hydroxylated α-cristobalite SiO<sub>2</sub>(101) (single silanols, 4.9 OH/nm²), reaction O-H* + GeMe4 → O-GeMe3* + CH4 (first ligand exchange), 1.63 nm² surface cell by r2SCAN+rVV10 → post-reaction HOMO level of the slab relative to E<sub>vac</sub> (any gaseous by-product removed) -7.25 eV, slab LUMO energy relative to vacuum after the reaction step (any gaseous product removed) -1.25 eV, change in slab dipole per cell along the outward normal from before to after the step, once any volatile product has left 0.33 e Å
oxygen interstitial in low-density a-InGaZnO<sub>4</sub> with a density of 4.75 g cm⁻³, site with a peroxo group for q = 0, binding Ga (1.91 Å) and In (2.21 Å) through one O, Zn (2.06 Å) and In (2.22 Å) through the other by DFT-HSE06 (remark: a learned potential made the glass; not checked against measurements, and a related check on crystals missed; a single hole may be bound too weakly; one site in one model; a lower form of another sort isn't counted) → effective two-electron correlation energy (U_eff) -0.43 eV
single gas-phase pair of neutral Be and K atoms, lowest-energy state found, zero impact parameter, as a function of c.m. collision energy by scalar-relativistic ωB97M-V (remark: not checked against measurements) → minimum interatomic separation R<sub>min</sub> in a collision at 1 eV 2.356 Å, minimum interatomic separation R<sub>min</sub> in a collision at 3 eV 1.869 Å, minimum interatomic separation R<sub>min</sub> in a collision at 10 eV 1.326 Å, minimum interatomic separation R<sub>min</sub> in a collision at 30 eV 1.006 Å, minimum interatomic separation R<sub>min</sub> in a collision at 100 eV 0.707 Å, minimum interatomic separation R<sub>min</sub> in a collision at 300 eV 0.4576 Å
gas-phase reaction Hf(NHiPr)(NMe2)3 → Hf(NH2)(NMe2)3 + propene by PBE0-D3(BJ) (remark: not checked against measurements) → enthalpy of activation at 298 K (one step) 277.4 kJ mol⁻¹, single-step entropy of the transition state relative to the reactants at 298 K and 1 bar -2 J/(mol K)
a-In–Ga–Zn–O with cation ratio In:Ga:Zn = 2:3:1, O atom (bonded to 2 Ga and 1 Zn; to 2 Ga and 2 Zn without the defect; 2.59 Å from the defect) at interstitial H (charge -1; as H on metal; nearest metals Zn at 1.6 Å, Ga at 2.6 Å, Ga at 2.7 Å, Ga at 3.1 Å and Ga at 3.1 Å) by DFT-r2SCAN (remark: not checked against measurements; a learned potential made the glass; usually not the lowest form at this charge; without the cell's charged background, about 0.2 eV higher per unit of positive charge; with the core hole its sign may differ) → initial-state O 1s binding energy relative to the average for oxygen in the defect-free film 0.10 eV, initial-state chemical shift of the O 1s XPS binding energy from the same atom's defect-free value -0.61 eV
bilayer of PtSSe (S-Pt-Se from the bottom) on H-MoTe2 in AbA CbA stacking, stacking sequence read from the bottom up, capital letters denote anions, lattice-matched by strain by DFT (LDA) (remark: not checked against measurements) → relative stacking energy (AbA BaC set to zero) -4.23 meV per unit cell, vertical distance between the nearest atomic planes of adjacent layers 2.748 Å, electrostatic potential of the top vacuum region relative to the bottom one 113.4 mV, interlayer C-mode frequency (rigid-layer approximation) 25.0 cm⁻¹, wavenumber of the rigid-layer breathing mode 24.7 cm⁻¹
PtO<sub>2</sub> + O⁻ channel of DEA to gaseous PtO<sub>3</sub> by B2GP-PLYP-D3(BJ)//ωB97X-D3(BJ) (remark: not checked against measurements) → thermochemical reaction threshold ΔE(0 K) 0.69 eV
the reaction Ru(C6H6)(chd)(g) + Al(CH3)3(g) + 3/14 H2(g) → RuAl(s) + chd(g) + 8/7 C6H6(g) + 15/7 CH4(g), chd: 1,3-cyclohexadiene by RPBE//rev-vdW-DF2 (remark: this method missed its lab check, putting depositions too far uphill) → ΔE<sub>rxn</sub> (electronic) -3.44 eV, Gibbs reaction energy at 200 °C, all gases at 1 bar each -4.45 eV, Gibbs reaction energy at 300 °C, all gases at 1 bar each -4.66 eV, Gibbs reaction energy at 400 °C, all gases at 1 bar each -4.87 eV
tetragonal (P42/nmc) Hf<sub>0.5</sub>Zr<sub>0.5</sub>O<sub>2</sub> doped with 6.25 at.% Ti (cation basis), coherent with the (111) plane of the polar phase at -1% biaxial strain, in its own most stable orientation, one SQS supercell (Hf<sub>15</sub>Zr<sub>15</sub>Ti<sub>2</sub>O<sub>64</sub>) by DFT-r2SCAN (remark: not checked against measurements; the tetragonal cell is distorted, and is tetragonal only on average) → smallest pseudocubic lattice constant 5.086 Å, median of the three pseudocubic lattice parameters 5.115 Å, longest pseudocubic lattice constant 5.260 Å
F at the Σ5 (310)[001] symmetric tilt grain boundary of Cu (fcc), dopant on Cu site, 2.47 dopant atoms/nm² by LAK + Landauer transport (remark: the same calculation in r2SCAN missed its lab check on pure metals' clean boundaries) → segregation-induced change in GB specific resistance 0.24 fΩ m², specific resistance 0.398 fΩ m², mean probability of electron backscattering at the interface 31.2 %, Landauer conductance per unit cross-sectional area 0.7848 ×10¹⁵ S/m²
Be-doped GaAs (F-43m, 8.1×10²⁰ cm⁻³, 3.7% of Ga sites substituted), without spin-orbit coupling, periodic arrangement of neutral dopant atoms, undoped bulk r2SCAN cell dimensions by TASK on r2SCAN geometries (remark: the same calculation in HSE06 missed its lab check) → Burstein–Moss shift of the undoped host at the same hole concentration in the rigid-band approximation 0.465 eV, Drude effective mass for an equal density of holes in the rigid bands of the undoped host 0.404 m₀, unscreened plasma energy of the undoped host in the rigid-band approximation at the same hole concentration 1.67 eV
gas-phase dissociative electron attachment e⁻ + SnMe → Sn + CH3⁻ by CCSD(T)//ωB97X-D3(BJ) (remark: not checked against measurements; an atom's spin-orbit lowering may be too small) → thermochemical reaction threshold ΔE(0 K) 2.16 eV
wurtzite AlN with 12.5% Be and 12.5% Zr on the cation sublattice, zero stress, one Al<sub>36</sub>Be<sub>6</sub>Zr<sub>6</sub>N<sub>48</sub> special quasirandom structure (SQS), single-domain by r2SCAN+rVV10 (remark: this method missed its lab check; linear only in small strains) → piezo coefficient d31 -3.2 pm/V, piezo coefficient d15 -2.1 pm/V
wurtzite GaN with 16.7% Zn and 8.33% Ta on the cation sublattice, zero stress, one Ga<sub>36</sub>Zn<sub>8</sub>Ta<sub>4</sub>N<sub>48</sub> special quasirandom structure (SQS), single-domain by DFT-r2SCAN (remark: the same calculation in r2SCAN+rVV10 missed its lab check) → piezo coefficient d33 3.3 pm/V, piezo coefficient d31 -1.5 pm/V, piezo coefficient d15 -2.6 pm/V, film piezoelectric modulus d33,f under substrate clamping, along c 2.44 pm/V
amorphous SrTiO3, reaction Ti-O + H2O → Ti-OH + H-O of one molecule with one Ti-O bond, at one 1.87 Å bond picked as typical, with the attacked Ti bonded to 4 O, and the leaving O to 2 Ti and 2 Sr at angles of 89°, 91° and 136° to the bond by PBE0-D3(BJ) on r2SCAN+rVV10 geometries (remark: a learned potential made the glass) → theoretical zone-centre energy gap of the cell prior to the molecule's arrival 5.25 eV, theoretical Γ-point band gap of the supercell in the pre-reaction complex 5.23 eV, theoretical zone-centre energy gap of the cell at the product geometry 5.39 eV
an N dangling bond (backed by three Ga) with added H near the interface of SiO2 on the polar faces of GaN, 1.1 Å into the GaN from interface 2, the N face, (000-1), of GaN against SiO2 by DFT-r2SCAN (remark: one site in one model; a lower structure may be missing; not checked against measurements) → passivation reaction energy relative to H<sub>2</sub> molecules, with the Fermi level at GaN midgap (negative if exothermic) -2.58 eV
diamond cubic silicon, carbon at a substitutional site neighboring a copper interstitial, M<sub>tot</sub> = 0 μ_B at q = +1, M<sub>tot</sub> = 1 μ_B at q = 0 by DFT-r2SCAN (remark: one charge is never the lowest (negative U); the pair isn't bound at some charges; such values missed their lab check) → emission bandwidth at 0 K for electron capture by a center of charge +1 0.06 eV, PL band width W(0 K) for hole capture by the 0 state 0.07 eV
reaction of MoCl<sub>5</sub>(g) with 5/6 B<sub>2</sub>H<sub>6</sub>(g) to give Mo(s), 5/3 BCl<sub>3</sub>(g) and 5/2 H<sub>2</sub>(g) by ωB97M(2) with measured sublimation enthalpies (remark: the same calculation in ωB97M-V missed its lab check) → enthalpy of reaction at 298 K -3.01 eV
copper dialuminide (CuAl<sub>2</sub>) (I4/mcm), O atoms randomly occupying interstitial sites, 6.2 defects per 100 lattice sites by DFT-PBEsol → typical O–O nearest-neighbor distance 4.70 Å, typical distance d(O–Cu) to the closest Cu atom 3.09 Å, typical distance d(O–Al) to the closest Al atom 1.89 Å, typical Cu–Cu nearest-neighbor distance 2.38 Å, typical distance d(Cu–Al) to the closest Al atom 2.52 Å, typical Al–Al nearest-neighbor distance 2.70 Å
a-In–Ga–Zn–O with cation ratio In:Ga:Zn = 1:1:2, O atom (bonded to 1 In, 1 Ga and 2 Zn; 3.86 Å from the defect) at an O vacancy holding two H (charge +2; as one H on metal and a hydroxyl; the missing O was bonded to 1 In and 3 Zn; nearest metals Zn at 2.0 Å, Zn at 2.0 Å, In at 2.1 Å, Zn at 2.4 Å and Zn at 3.6 Å) by DFT-r2SCAN (remark: such values missed their lab check; a learned potential made the glass) → nuclear quadrupole coupling constant C_Q of ¹⁷O -2.68 MHz, quadrupolar asymmetry parameter η<sub>Q</sub> 0.77
bare Ru(0001), reaction Hf(NMe2)4 → Hf(NMe2)3* + NMe2* (Hf(NMe2)4 = tetrakis(dimethylamido)hafnium) at a full inhibitor layer of 3-hexyne (bound by hexyne → C6H9* + ½ H2; 3.2 per nm²), less one molecule per cell,, 1.57 nm² cell, gas at 10 Pa by transition-state theory on optB88-vdW//r2SCAN+rVV10 (remark: not checked against measurements; from a constrained structure, not a true saddle; the final products' energy is unknown; with estimated vibrations) → lg(r<sub>net</sub> / s⁻¹) per site, competing pathways excluded, T = 150 °C -22.8, lg(r<sub>net</sub> / s⁻¹) per site, competing pathways excluded, T = 250 °C -19.7, lg(r<sub>net</sub> / s⁻¹) per site, competing pathways excluded, T = 350 °C -17.6
reaction WF<sub>2</sub>Cl(g) + e⁻ → WFCl⁺(g) + F⁻(g) + e⁻ by ωB97M-V//ωB97X-D3(BJ) (remark: not checked against measurements) → thermochemical reaction threshold ΔE(0 K) 10.51 eV
amorphous In-Ga-O with In:Ga = 1:5, Ga atom (bonded to 5 O; to 4 O without the defect; 2.44 Å from the defect) at an O vacancy (charge +2; the missing O was bonded to 3 Ga; nearest metals Ga at 1.7 Å, Ga at 2.1 Å, Ga at 2.2 Å, Ga at 2.4 Å and Ga at 3.2 Å) by HSE06 on r2SCAN geometries (remark: such values missed their lab check; a learned potential made the glass) → ⁷¹Ga C_Q -9.6 MHz
a-HfO<sub>2</sub> slab with 6.7 surface OH per nm², reaction O-H* + Hf(NMe2)4 → O-Hf(NMe2)3* + HNMe2 (Hf(NMe2)4 = tetrakis(dimethylamido)hafnium) at a full inhibitor layer of 3-hexyne (bound by hexyne + H* → C6H11*; 2.5 per nm²), less one molecule per cell,, 1.19 nm² surface unit cell by rev-vdW-DF2//r2SCAN+rVV10 (remark: not checked against measurements; one patch of a glass that a learned potential made) → transition-state energy referenced to the reactants at infinite separation -0.49 eV, transition-state energy relative to the adsorbed state 0.37 eV, change in transition-state energy on inhibition, inhibited minus uninhibited, most favourable site on each surface 1.18 eV, energy change of reaction from isolated reactants to adsorbed products -1.43 eV, reaction energy including product desorption, relative to the separated reactants -1.18 eV
gas-phase reaction Li(NEtMe) → Li + NEtMe by PBE0-D3(BJ) → length of the Li-N bond to the dissociating ligand before dissociation 1.744 Å, total Wiberg-Mayer bond order to the dissociating ligand 0.28, relaxed force constant of the breaking bond 179 N/m, Bader charge of the leaving ligand in the reactant -0.90 e, vertical electronic dissociation energy (unrelaxed fragments) 230 kJ mol⁻¹
a-Al<sub>2</sub>O<sub>3</sub> slab with 7.2 surface OH per nm², reaction O-[C4H12NSi]* + AlMe3 → O-AlMe2* + [C4H12NSi]Me (AlMe3 = trimethylaluminium) at a full inhibitor layer of bis(dimethylamino)dimethylsilane (bound by SiMe2(NMe2)2 + H* → SiC4H12N* + C2H7N; 1.8 per nm²), 1.11 nm² periodic slab, gas held at 10 Pa by transition-state theory on optB88-vdW//r2SCAN+rVV10 (remark: not checked against measurements; from a constrained structure, not a true saddle; one patch of a glass that a learned potential made; the slab has a lower form; with estimated vibrations) → lg(r<sub>net</sub> / s⁻¹) per site, competing pathways excluded, T = 150 °C -10.6, lg(r<sub>net</sub> / s⁻¹) per site, competing pathways excluded, T = 250 °C -6.2, lg(r<sub>net</sub> / s⁻¹) per site, competing pathways excluded, T = 350 °C -5.0
dissociation of adsorbed BH into adsorbed B and H on Ni(111) by r2SCAN+rVV10//rev-vdW-DF2 (remark: not checked against measurements) → energy of reaction with all species adsorbed separately 0.30 eV
TiN(111) with a full monolayer of O at the next-layer N lattice sites and 1/3 ML H bonded to O, reaction O-H* + Hf(NO3)4 → O-Hf(NO3)3* + HNO3, 0.93 nm² surface unit cell by r2SCAN+rVV10 (remark: not checked against measurements) → reaction energy including product desorption, relative to the separated reactants -0.74 eV, overall reaction energy, separated reactants to separated products (annealed surface) -0.85 eV
scission of surface-bound Al(C<sub>2</sub>H<sub>5</sub>)<sub>2</sub>Cl into surface-bound Al(C<sub>2</sub>H<sub>5</sub>)Cl and C<sub>2</sub>H<sub>5</sub> on the Al/Ir termination of IrAl(110) by optB88-vdW//rev-vdW-DF2 (remark: this method puts whole depositions too far uphill) → energy of reaction with all species adsorbed separately -0.30 eV
H transfer to the surface (SiH<sub>3</sub>Cl* → SiH<sub>2</sub>Cl* + H*) on the Si-terminated (112) slab of tetragonal MoSi<sub>2</sub> with a preadsorbed F layer of 14.5 atoms nm⁻², 1.24 nm² surface supercell by rev-vdW-DF2 (remark: this method missed its lab check on clean surfaces' barriers; the surface itself rearranges; the layer rearranges into a higher form than its reference, and a lower one may exist; the layer has a lower arrangement that the search missed; may include a further rebuilding of the surface) → transition-state energy relative to the separately adsorbed products 1.38 eV
dissociation of adsorbed PO into adsorbed O and P on Co(0001) by r2SCAN+rVV10//rev-vdW-DF2 (remark: the same calculation in rev-vdW-DF2 missed its lab check) → transition-state energy relative to the adsorbed reactant 0.45 eV
gas-phase dissociation InCl2(NC4H8)⁺ → InCl2 + NC4H8⁺ (rearranged), ligand: pyrrolidino by ωB97M-V//ωB97X-D3(BJ) (remark: not checked against measurements; the ion is at best metastable) → energy change on dissociation at 0 K -0.21 eV